single iridium adatom on the hydrogen-terminated (111) surface of silicon (one hydrogen atom per top-layer atom), including any reaction with the surface; HSE06+D3(BJ)//r2SCAN+rVV10 (remark: the same calculation in r2SCAN+rVV10 missed its lab check; it reacts with the surface, and a lower structure may well be missing); atomic binding energy to the surface, referenced to the atom in vacuum (positive if bound): 4.82 eV
single W adatom on clean AlN(10-10), unreacted with the surface; r2SCAN+rVV10 (remark: this method missed its lab check); atomic binding energy to the surface, referenced to the atom in vacuum (positive if bound): 3.28 eV
Co_1 on Ti(0001), unreacted with the surface; RPBE (remark: the same calculation in r2SCAN+rVV10 missed its lab check; the slab's magnetism may be an artefact); atomic binding energy to the surface, referenced to the atom in vacuum (positive if bound): 4.33 eV
a single Ru adatom on α-cristobalite SiO2(101) with 4.9 Si-CH3 per nm², unreacted with the surface; HSE06+D3(BJ)//r2SCAN+rVV10 (remark: the same calculation in r2SCAN+rVV10 missed its lab check; rests on an intact structure that is metastable against reacting with the surface); atomic binding energy to the surface, referenced to the atom in vacuum (positive if bound): 0.60 eV
Ru adatom on Ru(0001), unreacted with the surface; PBEsol (remark: the same calculation in r2SCAN+rVV10 missed its lab check); atomic binding energy to the surface, referenced to the atom in vacuum (positive if bound): 6.24 eV
single Ti adatom on clean TiN(100), unreacted with the surface; PBEsol (remark: the same calculation in r2SCAN+rVV10 missed its lab check); atomic binding energy to the surface, referenced to the atom in vacuum (positive if bound): 3.44 eV
Cu adatom on Cu(100), unreacted with the surface; r2SCAN+rVV10 (remark: this method missed its lab check); atomic binding energy to the surface, referenced to the atom in vacuum (positive if bound): 3.41 eV
single Mo adatom on fluorinated α-Al2O3(0001), with 15.3 bridging F per nm², unreacted with the surface; rev-vdW-DF2 (remark: the same calculation in r2SCAN+rVV10 missed its lab check); atomic binding energy to the surface, referenced to the atom in vacuum (positive if bound): 0.14 eV
single Ag adatom on clean ZrN(100), unreacted with the surface; RPBE (remark: the same calculation in r2SCAN+rVV10 missed its lab check); atomic binding energy to the surface, referenced to the atom in vacuum (positive if bound): 1.47 eV
a single Ta adatom on Al(111), unreacted with the surface; RPBE (remark: the same calculation in r2SCAN+rVV10 missed its lab check); atomic binding energy to the surface, referenced to the atom in vacuum (positive if bound): 4.02 eV
single Cu adatom on 4H-SiC(0001), with one H on each top Si atom, unreacted with the surface; PBEsol (remark: the same calculation in r2SCAN+rVV10 missed its lab check); atomic binding energy to the surface, referenced to the atom in vacuum (positive if bound): 1.02 eV
single Ir adatom on a free monolayer of MoS2, with one top S in 16 missing, unreacted with the surface; HSE06+D3(BJ)//r2SCAN+rVV10 (remark: the same calculation in r2SCAN+rVV10 missed its lab check); atomic binding energy to the surface, referenced to the atom in vacuum (positive if bound): 5.51 eV
adsorbed Al monomer on the clean (001) surface of beta-Mo2N, unreacted with the surface; r2SCAN+rVV10 (remark: this method missed its lab check; the slab's magnetism may be an artefact); atomic binding energy to the surface, referenced to the atom in vacuum (positive if bound): 4.07 eV
lone titanium adatom on monolayer WSe2, unreacted with the surface; HSE06+D3(BJ)//r2SCAN+rVV10 (remark: the same calculation in r2SCAN+rVV10 missed its lab check); atomic binding energy to the surface, referenced to the atom in vacuum (positive if bound): 1.54 eV
adsorbed Al monomer on the clean (0001) surface of beta-Si3N4, unreacted with the surface; rev-vdW-DF2 (remark: the same calculation in r2SCAN+rVV10 missed its lab check; the surface is metastable, as it has a lower form); atomic binding energy to the surface, referenced to the atom in vacuum (positive if bound): 4.49 eV
Al_1 on Ag(111), unreacted with the surface; PBEsol (remark: the same calculation in r2SCAN+rVV10 missed its lab check); atomic binding energy to the surface, referenced to the atom in vacuum (positive if bound): 2.90 eV